formula & space group & case & functional & remark & result \\
\hline
ordered Ba0.5Sr0.5Zn & R3m & neutral Zn interstitial (Zn_i), vs. pure elements, 28 atoms/cell & HSE06 & doubtful: it includes the strain energy of another functional's geometry & E_f 0.05 eV \\
RuRh8 & - & slab model of the (100) surface, ~8 Å thick ({110} of the parent cubic lattice), outermost Rh replaced by Co & HSEsol & doubtful & D(E) averaged from about 0.2 eV below to about 0.2 eV above EF 0.495 states/eV per atom \\
rhombohedral polonium(11-20) slab & - & 11.9 Å thick layer & HSE12 & doubtful & D(E) averaged from about 0.2 eV below to about 0.2 eV above EF 0.426 states/eV per atom \\
In3Ga4PAs6 & Cm & Zn dopant on a Ga site (Zn_Ga) (site 3 of 4), substituted fraction x = 1/12 & PBEsol & - & calculated HOMO-LUMO gap 0.000 eV \\
PbClBr & Pnma & (110) surface, 7.8 Å film & r2SCAN & - & avg. NN distance rNN 2.829 angstrom; geometric slab thickness excluding atomic radii 7.630 angstrom; minimum nearest-neighbour distance 2.638 angstrom \\
Cd6SSe5 & P31m & - & PBEsol+D3 & doubtful: it includes the strain energy of another functional's geometry & formation energy -0.55 eV per atom \\
ZrMo3C2N2 & C2/m & (010) surface, 4.4 Å film & PBEsol & - & D(E) averaged from about 0.2 eV below to about 0.2 eV above EF 0.573 states/eV per atom \\
Ti23SbAl8C16 & P3m1 & - & r2SCAN-L & - & D(E) averaged from about 0.4 eV below to about 0.4 eV above EF 0.339 states/eV per atom \\
Ti3Pt3GeSi2 & Imm2 & neutral Ti vacancy (V_Ti) (site 2 of 2), vs. pure elements, 36 atoms/cell & r2SCAN & - & E_f 4.66 eV \\
K2H2SSe & P-1 & - & r2SCAN & - & calculated bandgap 3.55 eV \\
SrV3O7 & Pmmn & In dopant on a vanadium site (In_V) (10-fold site), substituted fraction x = 1/12 & r2SCAN & - & net spin magnetisation per cell 10 Bohr magnetons; largest on-site spin moment 0.776 Bohr magnetons \\
WMoIrAg & Pmm2 & - & r2SCAN+D3(BJ)-ATM+SOC & - & D(E) averaged from about 0.4 eV below to about 0.4 eV above EF 0.703 states/eV per atom \\
cubic double perovskite barium zinc tungstate & - & - & r2SCAN & - & calculated maximum gap around the Fermi energy 3.402 eV; calculated HOMO-LUMO gap 3.402 eV \\
Ba2SH2 & P-3m1 & Se substituting for S, 1 in 6 & LDA & doubtful: it includes the strain energy of another functional's geometry & substitution energy 0.37 eV \\
iridium diboride(100) slab & Pmmn & 7.8 Å thick layer & r2SCAN & - & surface energy per unit area 1.92 J m⁻² \\
ordered Sn0.125Ge0.8125Si0.0625 & Cm & neutral Sn interstitial (Sn_i), periodic cell with 32 atoms & SOGGA & doubtful: a label or description may not fit the structure that was computed & D(E) averaged from about 0.4 eV below to about 0.4 eV above EF 0.141 states/eV per atom \\
ordered In0.5Sc0.5N(010) slab & Pmc2_1 & 12.2 Å thick layer & PBEsol & - & valence band maximum below the vacuum level 5.29 eV \\
In2Ga5As2Sb5 & Imm2 & Se dopant on an As site (Se_As), substituted fraction x = 1/4 & HSE06 & - & calculated HOMO-LUMO gap 0.000 eV \\
Rb2LiTiCl6 & P-3m1 & neutral Rb vacancy (V_Rb), periodic cell with 30 atoms & LC-ωPBE & doubtful & calculated maximum gap around the Fermi energy 4.281 eV \\
HfSSe & C2/m & freestanding sheet, layer count 3 & LDA & - & harmonic mean of the directional hole effective masses 0.182 m₀ \\
WTiO4 & Pmc2_1 & F dopant on an O site (F_O) (next to 2 W), substituted fraction x = 1/16 & PBEsol & doubtful: the average over energy may be far from the value at the Fermi level itself, and can even change the other way & D(E) averaged from about 0.4 eV below to about 0.4 eV above EF 0.366 states/eV per atom \\
Ca4AuAg2 & R-3m & neutral C in an interstitial position (C_i), periodic cell with 28 atoms & r2SCAN & - & D(E) averaged from about 0.4 eV below to about 0.4 eV above EF 0.596 states/eV per atom \\
RhPd2Cu5(100) slab & I4/mmm & 3.8 Å thick layer & r2SCAN & - & electron work function 4.87 eV \\
Hf3Cr3As2P & P-6 & - & MACE-MPA-0 (machine-learned potential) & doubtful: it relaxed to a cell whose proportions differ from the given one's by over 8% & transverse elastic wave velocity in the polycrystal 2.570 km s⁻¹; θD from the mean sound velocity 344.9 K \\